When MoNi₉Ga₂ in P4/mmm is calculated with r²SCAN, the interband ε2 (3 eV) is 15 and the interband ε2 (5 eV) is 7.3.